Computed values

compound  space group  case  theory  remark  result  lab value
CuV2O6  P-1  -  PBEsol+DMFT  -  largest paramagnetic-state d-shell local moment at long times 0.804 μ_B; largest instantaneous d-electron local moment 0.933 μ_B  -
Zr<sub>6</sub>GaP<sub>2</sub> (zirconium gallium phosphide)  P-62m, #189  (0001) in-plane biaxial strain of +1.5%  r²SCAN  -  DOS near E<sub>F</sub> (about ±0.2 eV) 0.295 states/eV per atom; E<sub>strain</sub> 6.580 meV per atom; average in-plane stress (tensile positive) 3.616 GPa  -
LaAlTiO<sub>5</sub> (lanthanum aluminum titanium oxide)  C2/c, #15  (001) in-plane biaxial strain of +1.5%  HSE  -  average volume per atom 12.8 Å^3/atom  -
cubic perovskite potassium manganese trichloride  -  (111) in-plane biaxial strain of -3%  GW (G0W0 from HSE06)  -  calculated band gap E<sub>g</sub> 6.70 eV  -
ordered Hf<sub>0.5</sub>Ti<sub>0.5</sub>MoO<sub>5</sub>  P-1, #2  uniaxial strain ∥ [001]: +0.8%  r²SCAN  -  a-axis length 5.599 Å; lattice constant b 5.764 Å; c-axis lattice parameter 7.591 Å; volumetric mass density 4.472 g cm⁻³; mean nearest-neighbour (NN) spacing 1.798 Å; distance from hafnium to the closest atom in its first coordination shell 2.015 Å  -
Ruddlesden–Popper Sr3V2O7  I4/mmm  +3.6% uniaxial strain along [100], other dimensions held  r²SCAN  -  DOS near E<sub>F</sub> (about ±0.4 eV) 0.301 states/eV per atom; electron spin polarization in an energy window around E<sub>F</sub> 96.97 %; maximum local spin moment 1.022 μ_B; E<sub>strain</sub> 11.80 meV per atom; uniaxial tensile stress (negative in compression) 8.124 GPa  -
SiSeS  Pccm, #49  -  r2SCAN+D3(BJ)  -  E<sub>rel</sub> (reference: Pbcm ordering, 33% unlike pairs) 6.293 meV per atom  -
CSe<sub>2</sub> (carbon diselenide)  P4<sub>2</sub>/mnm, #136  optimized at 2 GPa from an initial P42/mnm cell  PET-MAD-S 1.6+D3(BJ) (machine-learned potential)  -  average volume per atom 25.0 Å^3/atom  -
Hf<sub>3</sub>Ta<sub>2</sub>NbN<sub>6</sub> (hafnium tantalum niobium nitride)  P3m1, #156  -  r²SCAN  -  average volume per atom 11.0 Å^3/atom  -
intermetallic V<sub>2</sub>FeCo  P4/mmm, #123  fixed Ti<sub>2</sub>FeCo cell  rMS-RPBEl  -  magnetization M 0.68 μB per atom  -
W4Mo3  I4/mmm  +1% uniaxial strain along [110]  r²SCAN  -  E<sub>strain</sub> 1.731 meV per atom; uniaxial tensile stress (negative in compression) 3.678 GPa  -
Cu5Si  P-62m  -  LDA  -  average volume per atom 11.1 Å^3/atom  -
Pb<sub>3</sub>SnSSe<sub>3</sub>  Cm, #8  -  GGA-PBEsol  -  a-axis length 14.11 Å; lattice constant b 4.252 Å; c-axis lattice parameter 7.368 Å; volumetric mass density 7.704 g cm⁻³; mean nearest-neighbour (NN) spacing 2.962 Å; β (conventional cell) 100.0 degrees  -
KNi<sub>2</sub>Se<sub>2</sub> (potassium nickel selenide)  I4/mmm, #139  -  GGA-PBEsol  -  bulk modulus B<sub>0</sub> 46 GPa  -
intermetallic MgLaAgPb<sub>2</sub>  I-4m2, #119  -  r2SCAN-L  -  calculated band gap E<sub>g</sub> 0.00 eV  -
ordered In<sub>0.25</sub>Ga<sub>0.75</sub>Sb<sub>0.75</sub>As<sub>0.25</sub>  R3m, #160  uniaxial strain ∥ [11-20]: -1%  PET-OMat-S (machine-learned potential)  -  E<sub>strain</sub> 0.717 meV per atom; uniaxial tensile stress (negative in compression) -0.749 GPa  -
C15 EuRh<sub>2</sub>  -  (001) in-plane biaxial strain of -2.4%  PBEsol+U  -  DOS near E<sub>F</sub> (about ±0.2 eV) 1.378 states/eV per atom; electron spin polarization in an energy window around E<sub>F</sub> 45.68 %; maximum local spin moment 6.688 μ_B  -
MgTiO<sub>3</sub> (magnesium titanium trioxide)  P4mm, #99  -  r²SCAN  -  volumetric mass density 3.221 g cm⁻³; mean nearest-neighbour (NN) spacing 1.878 Å; a-axis length 3.694 Å; c-axis lattice parameter 4.539 Å; average Ti-site bond length (5 nearest neighbors) 1.903 Å  MgTiO3 (R-3): density = 3.85 g/cm³
MnTe<sub>2</sub> (manganese ditelluride)  P6<sub>3</sub>mc, #186  -  rev-vdW-DF2  -  magnetization M 0.92 μB per atom  -
Ga<sub>3</sub>AlBSb<sub>5</sub>  R3m, #160  -  r²SCAN  -  average volume per atom 26.9 Å^3/atom  -
CsAcSe<sub>2</sub> (cesium actinium selenide)  P6<sub>3</sub>/mmc, #194  -  GGA-PBEsol  -  lowest zone-centre optic mode frequency (negative when imaginary) 25.50 cm⁻¹  -
TaNbVWTe<sub>8</sub>  Cm, #8  (100) in-plane biaxial strain of +4.5%  HSE  -  DOS near E<sub>F</sub> (about ±0.4 eV) 0.294 states/eV per atom; electron spin polarization in an energy window around E<sub>F</sub> -5.93 %; maximum local spin moment 2.102 μ_B  -
Ti2Sn  P63/mmc  -  r²SCAN  -  elastic tensor component C<sub>33</sub> 263.9 GPa; elastic tensor component C<sub>44</sub> 56.98 GPa; polycrystalline Poisson's ratio ν (Hill average) 0.269; speed of sound (longitudinal, polycrystalline) 5.699 km s⁻¹; polycrystalline shear wave velocity 3.203 km s⁻¹; Debye temperature from elastic wave velocities 403.8 K  -
intermetallic WPt<sub>2</sub>Co  Cmcm, #63  at 6 GPa  v2-sregTM  -  DOS near E<sub>F</sub> (about ±0.2 eV) 0.831 states/eV per atom; electron spin polarization in an energy window around E<sub>F</sub> -41.98 %; maximum local spin moment 0.695 μ_B  -
intermetallic PtAuAg<sub>2</sub>  R-3m, #166  uniaxial strain ∥ [0001]: +1.2%  EAM (force field)  -  E<sub>strain</sub> 0.908 meV per atom; uniaxial tensile stress (negative in compression) 1.497 GPa  -
AgGa  Pm-3m  -  GGA-PBEsol  -  ΔE<sub>f</sub> 0.04 eV atom⁻¹  -
NaBiSn<sub>2</sub>O<sub>6</sub> (sodium bismuth tin oxide)  C2/m, #12  -  GGA-PBEsol  -  average electron effective mass 0.62 m0  -
WAl8  I4/mmm  -  PBEsol+SOC  -  DOS near E<sub>F</sub> (about ±0.2 eV) 0.476 states/eV per atom  -
In4Ga2Se5S  P3m1  +2.4% uniaxial strain along [1-100], other dimensions held  HSE06+D3  -  E<sub>strain</sub> 2.740 meV per atom; uniaxial tensile stress (negative in compression) 1.553 GPa  -
SiC (carborundum)  P3m1, #156  -  EV93  -  average electron effective mass 0.36 m0  SiC (phase not stated): electron mass = 0.6 m_e
Ag<sub>6</sub>SeO<sub>6</sub>  R-3, #148  -  HSE  doubtful: it relaxed to a cell whose proportions differ from the given one's by over 8%  calculated band gap E<sub>g</sub> 0.93 eV  -
Ca<sub>6</sub>AlSnO<sub>2</sub> (calcium aluminum tin oxide)  Fm-3m, #225  -  HSE  -  DOS near E<sub>F</sub> (about ±0.2 eV) 0.467 states/eV per atom  -